DFT results

Crystal; Space group; Method; Remark; K_0 [GPa]
Zr2CrAu; Fm-3m, no. 225; DFT (PBEsol); -; 155
CaScTaAu2; I-4m2, no. 119; PET-MAD-S 1.6 (machine-learned potential); -; 90
Ti4GaC2Se; P-6m2, no. 187; DFT (PBEsol); -; 159
Sc2SbS; R-3m, no. 166; DFT (PBEsol); -; 88
SrPt2SiAl; I-4m2, no. 119; HSE06 hybrid DFT; -; 98
ReSn4; I4/mmm, no. 139; r2SCAN meta-GGA; -; 81
CoPd7; I4/mmm, no. 139; DFT (PBEsol); -; 204
ZrTiGeSi3; C2; PET-OMat-S (machine-learned potential); -; 120
Ba4CaTe5; R-3m, no. 166; optB88-vdW; -; 35
MoPt2Au2; P-3m1, no. 164; SevenNet-l3i5 (machine-learned potential); -; 185
Sr2AgAuNi2Si4; C222, no. 21; DFT (PBEsol); -; 100
InGa5P6; P31m, no. 157; PET-OMAD-S (machine-learned potential); -; 76
MgY2ScN; P4/mmm, no. 123; HISS; -; 85
RbAgH3; I4/mmm, no. 139; PET-OMat-S (machine-learned potential); -; 12
Hf2Zr2CN3; Cmmm, no. 65; DFT (PBEsol); -; 268
Ge3HfO8; C2/m, no. 12; DFT (PBEsol); -; 228
Sr2Zn2Al; Immm, no. 71; HSE06 hybrid DFT; -; 29
In2Al3P5; I-4m2, no. 119; PBE0; -; 83
CsYCdBr6; P312, no. 149; PET-OMAD-S+D3(BJ) (machine-learned potential); doubtful: it relaxed to a cell whose proportions differ from the given one's by over 8%; 15
MgHg2Be2ZnS6; Cm, no. 8; SevenNet-0 (machine-learned potential); -; 62
ScZrCu6; P4/mmm; DFT (PBEsol); -; 125
MgCd4SSe4; Imm2, no. 44; PET-OMat-S (machine-learned potential); -; 46
Pd7Hg; Fm-3m; GFN1-xTB (tight binding); -; 124
Mn2PtNi9; P-3m1; PET-OMat-S (machine-learned potential); -; 188